crystal & symmetry & system & method & remark & result \\
\hline
HfO2 & Pca21 & vacancy of O, in its lowest form at each charge & HSE06 hybrid DFT & the supercell may bias an open shell's anisotropy; its two charges lie on unlike sites or axes; a charge isn't stable at this strain; not checked against measurements & transition level above the valence band top at +2% biaxial strain in the (001) plane (+2/+1) 3.959 eV \\
alpha-Al2O3 & R-3c & C on Al's site, in its lowest form at each charge & HSE06 hybrid DFT & the supercell may bias an open shell's anisotropy; a charge isn't stable at this strain; not checked against measurements & transition level above the valence band top at +2% biaxial strain in the (001) plane (+1/0) 4.792 eV \\
diamond cubic Si & Fd-3m, cubic & Cu in an interstitial position (Cu_i), in its lowest form at each charge & HSE06 hybrid DFT & a charge isn't stable at this strain & transition level above the valence band top at +2% biaxial strain in the (001) plane (+1/0) 0.833 eV \\
hafnon (HfO4Si) & - & vacancy–B defect pair (VO–BSi), in its lowest form at each charge & HSE06 hybrid DFT & the supercell may bias an open shell's anisotropy; it may have changed its form; not checked against measurements & transition level above the valence band top at +2% biaxial strain in the (001) plane (+1/0) 4.975 eV \\
4H-SiC & P63mc & B on Si's site next to F on C's site, in its lowest form at each charge & HSE06 hybrid DFT & its two charges lie on unlike sites or axes; it may have changed its form; not checked against measurements & transition level above the valence band top at +2% biaxial strain in the (001) plane (+2/0) 1.769 eV \\